Calculated properties

With B3LYP-D4/C-PCM, we obtain for the first transition state in the aqueous cleavage of the Si-O bond of Si(CH(CH3)2)(OH)2-OSiH3 (a cluster model of a low-k film or a silane's monolayer) by water (3 further explicit waters, in pure water, associative path; at this point: Si-O forms and 2 H transfers) a Si-O distance (bond to the leaving group) of 1.766 Å, a magnitude of the imaginary frequency of 738 cm-1, a Si-O distance (forming bond) of 1.850 Å and an angle between the forming bond and the bond to the leaving group of 171 degrees.
With PBEsol ΔSCF on r2SCAN+rVV10 geometries, we obtain for an O atom (bonded to H and C, and to Hf of the surface; donating an H bond to O) of intact adsorbed MeOH on pristine (-111) facet of m-HfO2 (adsorbate coverage of 0.76 per nm²) (remark: not checked against measurements) a core-level O 1s binding-energy shift (relative to O bonded to H and C in gaseous MeOH) of -1.24 eV.
With PBE0-D3(BJ)//ωB97X-D3(BJ), we obtain for the gas-phase dissociative electron attachment e⁻ + B(OiPr)2 → B(OiPr) + OiPr⁻ (remark: not checked against measurements) a thermochemical threshold energy at 0 K of 2.17 eV.
With rev-vdW-DF2, we obtain for Pt substituting for one Al atom at a depth of 1.1 Å in Al-terminated Al3Ti(110) a height of Pt above the clean surface's top atoms of -1.15 Å, a displacement of Pt from the lattice site of 0.04 Å, a distance from Pt to the nearest Al of 2.68 Å, a distance from Pt to the nearest Ti of 2.79 Å, a Bader charge of Pt of -2.40 e and a largest displacement of a host atom of 0.12 Å.
With r2SCAN+rVV10//rev-vdW-DF2, we obtain for TaCl3 adsorbed on the (10-12) facet of TaSi2 with Si as the terminating layer (remark: the same calculation in rev-vdW-DF2 missed its lab check; the surface itself rearranges) an adsorption energy (negative if bound) of -4.47 eV and a formation energy (against Ta(s), HCl(g) and H2(g)) of -4.60 eV.
Calculations on the etch step (*Si)2(*SiH)Si(NH2) + H2O(g) → (*Si)2(*SiH)Si(OH) + NH3(g) (H2O replacing NH2) on Si(100)-(2×1), with one NH2 and one H on each dimer, and every NH2 on the same side of the row (1.18 nm² cell) with r2SCAN+rVV10 yield a change in the cell's outward dipole (after the step, with any gaseous product gone, from the surface before the step) of -0.06 e Å.
With RPBE + transition-state theory with a kT/h prefactor, we obtain for host Zn-O bond close to the interface of an amorphous SiO2 film on amorphous InGaZnO4 (0.6 Å into the amorphous SiO2 from interface 1, total charge 0, reaction: Zn-O + HF → Zn-F + H-O) (remark: one path at one site in one model; no saddle lies above both ends; not checked against measurements) a log10 of the zero-point-corrected forward rate per second (at 125 °C) of -6.9 and a log10 of the zero-point-corrected forward rate per second (at 400 °C) of 1.4.
Calculations on the gas-phase dissociative ionization e⁻ + MoO2(Me-amd)2 → MoO2(Me-amd)⁺ + Me-amd + 2 e⁻ (Me-amd: N,N'-dimethylacetamidinato) with ωB97M-V//ωB97X-D3(BJ) (remark: not checked against measurements) yield a thermochemical threshold energy at 0 K of 10.14 eV.
With optB88-vdW//rev-vdW-DF2, we obtain for *HCHO → *CH2 + *O over Ir(211) (remark: the same calculation in rev-vdW-DF2 missed its lab check) an activation barrier from the adsorbed reactant of 0.94 eV and an energy of the transition state relative to the gas-phase reactant of -0.82 eV.
Calculations on the initial uptake of AsH3 with no inhibitor on Si(110), with one H on each top Si atom versus amorphous SiO2 with 4.1 OH per nm² (precursor supplied at 10 Pa) with transition-state theory on optB88-vdW//r2SCAN+rVV10 (no better than guessing on published processes) (remark: r2SCAN+rVV10 missed its lab check on sticking probabilities; first steps on ideal surfaces, not a film's selectivity; one patch of a glass that a learned potential made; the limits are for a further step that takes 1 s or no time; the slab has a lower form; this approach missed its lab check on selectivity) yield a lower limit of log10 of the uptake rate on H-terminated Si(110) over that on SiO2 (400 °C) of 0.4, a lower limit of log10 of the uptake rate on H-terminated Si(110) over that on SiO2 (500 °C) of 0.4, a lower limit of log10 of the uptake rate on H-terminated Si(110) over that on SiO2 (600 °C) of 0.4, a upper limit of log10 of the uptake rate on H-terminated Si(110) over that on SiO2 (400 °C) of 2.3, a upper limit of log10 of the uptake rate on H-terminated Si(110) over that on SiO2 (500 °C) of 2.1 and a upper limit of log10 of the uptake rate on H-terminated Si(110) over that on SiO2 (600 °C) of 1.9.
Calculations on the reaction Si-H + H2 → Si-H + H2 of one molecule with one Si-H bond in hydrogenated a-SiCN containing 39 atom % H (Si36N22C28H54 supercell) (for cleavage of one typical Si–H bond of length 1.5 Å, Si center bound to 1 H, 1 N and 2 C, departing H bound to 1 Si) with rev-vdW-DF2 on r2SCAN+rVV10 geometries (remark: barely checked against measurements; the glass is a bond-switching model; other bonds change too; probably about 0.2 eV too low, to judge by coupled cluster on molecules) yield a transition-state energy (relative to the free gas and the empty glass) of 2.51 eV and an activation barrier (from the molecule's lowest state beside the bond) of 2.61 eV.
With PBEsol on HSE06 geometries, we obtain for Cr on Ga's site in InGaZnO4 [P2/m] (Ga and Zn ordered in rows, charge +2, spin 1/2, about Cs symmetry, nucleus: In with 6 O at 2.14 to 2.40 Å, 3.61 Å from the atom with the most spin) a quadrupole coupling eQVzz/h of ¹¹⁵In of 243 MHz and a net spin on the atom (in its Voronoi cell) of 0.000 electrons.
With PBE0-D3(BJ), we obtain for the gas-phase reaction ZnMe(OEt) → ZnHMe + MeCHO (remark: not checked against measurements) a reaction enthalpy at 298 K of 107.6 kJ/mol and a reaction entropy at 298 K and 1 bar of 134 J/(mol K).
Calculations on the second transition state in the aqueous cleavage of the Si-Si bond of SiH(SiH3)2-SiH3 (a cluster model of silicon) by water (helped by ethylenediamine) (3 further explicit waters, etchant at 1 mol/L, associative path; at this point: Si-Si breaks and H transfer) with B3LYP-D4/C-PCM yield a Si-Si distance (bond to the leaving group) of 3.120 Å and a magnitude of the imaginary frequency of 918 cm-1.
With ωB97X-D3(BJ), we obtain for the activated complex through which CH3CH2I oxidatively adds to RhCl(PF3) in the gas phase to yield Rh(C2H5)ClI(PF3) (on the singlet surface) a C-I distance (breaking bond) of 2.39 Å, a C-I Mayer bond order (breaking bond) of 0.70, a Rh-C distance (forming bond) of 2.32 Å, a Rh-C Mayer bond order (forming bond) of 0.35, a Rh-I distance (forming bond) of 2.59 Å and a Rh-I Mayer bond order (forming bond) of 0.67.
Calculations on hexagonal KAu4In6 [P-6m2] (r²SCAN geometry) with LAK + Boltzmann transport with a constant mean free path (remark: the same calculation in r2SCAN missed its lab check) yield an apparent carrier density from the size of the mean Hall coefficient at 295 K of 1.93 ×10²² cm⁻³ and a Hall mobility at 295 K per nm of mean free path of 1.78 cm²/(V s).
Calculations on an isolated neutral Mo–Cs atom pair (lowest electronic state found, classical scattering, repulsive part of the potential, vs. center-of-mass energy) with scalar-relativistic r2SCAN (remark: not checked against measurements) yield a momentum-transfer cross section (at 100 eV) of 5.67 Å², a momentum-transfer cross section (at 300 eV) of 3.59 Å², a momentum-transfer cross section (at 1000 eV) of 1.96 Å² and a momentum-transfer cross section (at 3000 eV) of 1.06 Å².
Calculations on CHCHCC_ad → CCHCC_ad + H_ad on PtSi (011) (Si-terminated, axes b < a < c) with harmonic transition-state theory on optB88-vdW//rev-vdW-DF2 (remark: the same calculation in rev-vdW-DF2 missed its lab check on barriers) yield a log10 of the forward rate constant in s⁻¹ (200 °C) of -5.7, a log10 of the forward rate constant in s⁻¹ (300 °C) of -2.5, a log10 of the forward rate constant in s⁻¹ (400 °C) of -0.2 and a log10 of the backward rate constant in s⁻¹ (300 °C, per site at unit coverages) of 3.6.
With ωB97X-D3(BJ), we obtain for gaseous AlH(SiMe3) (name: hydrido(trimethylsilyl)aluminium) a Al-H distance (center to ligand) of 1.612 Å, a Al-Si distance of 2.464 Å and a H-Al-Si angle of 118 degrees.
With r2SCAN+rVV10, we obtain for the reaction [C4H9S]* + SiH2I2 → I* + [C4H9S]SiH2I at a full inhibitor layer of butanethiol (bound by BuSH → C4H9S* + ½ H2; 5.6 per nm²) on bare (100) face of TiN (slab cell with a surface area of 1.78 nm²) (remark: an unconfirmed saddle; other bonds change too; the reference layer relaxed to a lower form) a reacting Si-S distance at the transition state of 2.79 Å, a reacting I-Ti distance at the transition state of 4.13 Å, a reacting Si-I distance at the transition state of 2.46 Å and a reacting S-Ti distance at the transition state of 2.50 Å.
Calculations on a C atom (in C2H6Al; bonded to 3 H and Al; one of 2 alike) of reacted AlMe3 (split into C2H6Al (on O) and CH3 (on Si)) on amorphous SiO2 surface at a coverage of 4.1 OH per nm² (adsorbate coverage of 0.69 per nm²) with r2SCAN ΔSCF on r2SCAN+rVV10 geometries (remark: its lab check passed, but had no case like this; one small patch, and a learned potential made the glass; the surface is metastable, as it has a lower form; other products may be lower) yield a core-level C 1s binding energy (from the vacuum level of the adsorbate-free surface, calibrated to one measured line) of 288.84 eV.
Calculations on a Cl atom (in Cl3Mo; bonded to Mo, and to Ru of the surface; Cl-Mo 2.48 Å, Cl-surface Ru 2.52 Å) of the adsorbed product of the step MoCl4* → MoCl3* + Cl* (earlier: MoCl5 dissociates at its bond to Cl) on bare Ru(0001) (coverage 0.99 per nm²) with RPBE ΔSCF on r2SCAN+rVV10 geometries (remark: its lab check passed, but had no case like this; the product may have lower forms) yield a core-level Cl 2p3/2 binding energy (from the Fermi level, calibrated to one measured line) of 198.43 eV.
With ωB97M-V/SMD//B3LYP-D4, we obtain for the aqueous cleavage of the Si-H bond of Si(SiH3)3-H (a cluster model of silicon) by water (helped by F⁻) (associative attack at 1 molar etchant, with 3 more water molecules included explicitly) (remark: this method missed its lab check) a Gibbs energy of the reactant complex relative to the separated reactants (25 °C) of 25.4 kJ/mol, a Gibbs energy of the first transition state relative to the separated reactants (Si-O forms and 2 H transfers, 25 °C) of 109.8 kJ/mol, a Gibbs energy of the intermediate relative to the separated reactants (adduct, 25 °C) of 98.5 kJ/mol, a Gibbs energy of the second transition state relative to the separated reactants (Si-H breaks and H transfer, 25 °C) of 130.6 kJ/mol and a Gibbs energy of the product complex relative to the separated reactants (25 °C) of -17.8 kJ/mol.
Calculations on the aqueous equilibrium [Cu(H2O)4]⁺ + C6H4NO2⁻ ⇌ [Cu(C6H4NO2)(H2O)] + 3 H2O (ligand, in any protonation state: picolinate) with r2SCAN-D4/SMD//B3LYP-D4 with no outer waters (remark: the same calculation in ωB97M-V/SMD missed its lab check; the method's mean absolute error on like measurements is 8.8 log units; a structure keeps a stray imaginary mode) yield a log10 of the binding constant at 25 °C of 13.9.